vdW-DF-cx gives the (100) surface of tetragonal LaIr₂In₂ (space group #139) (film thickness 6.4 Å) (remark: doubtful: it includes the strain energy of another functional's geometry) a surface energy of 1.49 J/m².